Simulation summary

crystal, functional, remark, result
"F-43m BeS(110) on I4/mmm Bi2O2Se(101), fit 2", r²SCAN+rVV10, -, ideal work of separation (W_sep) 0.400 J m-2; closest atomic contact across the interface 1.54 angstrom; interfacial dipole energy 1.23 eV
F-43m aluminum phosphide (110) on P-31m barium antimonate (10-11), r²SCAN+rVV10, -, ideal work of separation (W_sep) 1.57 J m-2; closest atomic contact across the interface 1.77 angstrom; interfacial dipole energy 0.899 eV
Fm-3m copper(111) on Fm-3m lead sulfide (100), r²SCAN+rVV10, this method failed a lab check: work of separation, ideal work of separation (W_sep) 1.18 J m-2
Fm-3m PbSe(100) on Ibam Ba2ZnSb2(010), r²SCAN+rVV10, -, ideal work of separation (W_sep) 0.646 J m-2; closest atomic contact across the interface 3.14 angstrom; interfacial dipole energy 1.12 eV
R-3m Pt2Te3(0001) on P6_3/mmc Zr3Al3C5(0001), r²SCAN+rVV10, -, ideal work of separation (W_sep) 1.34 J m-2; closest atomic contact across the interface 2.71 angstrom; work function of Pt2Te3 minus that of Zr3Al3C5 1.89 eV
P4/nmm NaMgAs(001) on P63/mmc WSe2(0001), r²SCAN+rVV10, -, ideal work of separation (W_sep) 0.323 J m-2; closest atomic contact across the interface 2.93 angstrom; interfacial dipole energy -0.967 eV
P4/nmm TaMoN(001) on Fm-3m SrTe(100), r²SCAN+rVV10, this method failed a lab check: work of separation, ideal work of separation (W_sep) 0.646 J m-2
lanthanum oxychloride (001) covered by titanium(0001), r²SCAN+rVV10, this method failed a lab check: a work of adhesion's change between two substrates, separation work 1.03 J m-2; work of adhesion (limited to the metal's work of cohesion) 1.03 J m-2; contact angle 125 degrees
"Fm-3m mercuric fluoride (111) on P6_3mc zinc oxide (0001)B, coincidence cell 2", r²SCAN+rVV10, -, ideal work of separation (W_sep) 1.34 J m-2; closest atomic contact across the interface 2.09 angstrom
F-43m boron nitride (110) on P-3m1 erbium oxyselenide (01-11), r²SCAN+rVV10, -, ideal work of separation (W_sep) 0.887 J m-2; closest atomic contact across the interface 1.49 angstrom; interfacial dipole energy 1.07 eV
Fm-3m ThGe(100) on Pnma NiSi(111), r²SCAN+rVV10, -, ideal work of separation (W_sep) 2.76 J m-2; closest atomic contact across the interface 2.32 angstrom; work function of ThGe minus that of NiSi -0.587 eV
P4/nmm AgLaOS(001) on P6_3/mmc molybdenum diselenide (0001), r²SCAN+rVV10, -, ideal work of separation (W_sep) 0.748 J m-2; closest atomic contact across the interface 2.54 angstrom; interfacial dipole energy -0.126 eV
"Im-3m sodium(110) on P6/mmm aluminum diboride (10-12), coincidence cell 4", r²SCAN+rVV10, -, ideal work of separation (W_sep) 1.53 J m-2; closest atomic contact across the interface 2.67 angstrom; work function of Na minus that of AlB2 -2.02 eV
C2/m aluminum niobate (001) on Pm-3m barium stannate (100), r²SCAN+rVV10, -, ideal work of separation (W_sep) 1.17 J m-2; closest atomic contact across the interface 1.93 angstrom; interfacial dipole energy 0.661 eV
Pbam lead zirconate (100) on Pm-3m Ca3BiN(110), r²SCAN+rVV10, -, ideal work of separation (W_sep) 1.99 J m-2; closest atomic contact across the interface 2.07 angstrom; interfacial dipole energy 0.817 eV
Pnma molybdenum trioxide (100) on P6_3/mmc Zr2N2S(0001), r²SCAN+rVV10, -, ideal work of separation (W_sep) 0.435 J m-2; closest atomic contact across the interface 2.26 angstrom; interfacial dipole energy 1.46 eV
I4/mmm indium(101) on Cm ScAl3N4(010) [wurtzite (11-20)], r²SCAN+rVV10, this method failed a lab check: work of separation, ideal work of separation (W_sep) 0.963 J m-2
Fm-3m gold(100) on Fm-3m strontium selenide (100), r²SCAN+rVV10, this method failed a lab check: work of separation, ideal work of separation (W_sep) 0.998 J m-2
Pm-3m PrHg(110) on Cmcm Pd3S(001), r²SCAN+rVV10, -, ideal work of separation (W_sep) 3.01 J m-2; closest atomic contact across the interface 2.67 angstrom
I4/mmm titanium trialuminide (112) on R-3m KTbS2(10-14), r²SCAN+rVV10, this method failed a lab check: work of separation, ideal work of separation (W_sep) 0.683 J m-2
"Pnma YCrO3(100) on Fd-3m Si(110), fit 2", r²SCAN+rVV10, -, ideal work of separation (W_sep) 2.41 J m-2; closest atomic contact across the interface 1.69 angstrom; interfacial dipole energy -1.34 eV
P6_3/mcm Zr5Si3(10-10) on P6_3mc gallium nitride (11-20), r²SCAN+rVV10, this method failed a lab check: work of separation, ideal work of separation (W_sep) 3.05 J m-2
Fm-3m CaS(100) on P-4m2 AlGaAs2(001) [zincblende (100)], r²SCAN+rVV10, -, ideal work of separation (W_sep) 0.775 J m-2; closest atomic contact across the interface 2.50 angstrom; interfacial dipole energy -1.48 eV
R-3m PdCoO2(0001) on P6_3mc aluminum nitride (11-20), r²SCAN+rVV10, this method failed a lab check: work of separation, ideal work of separation (W_sep) 3.55 J m-2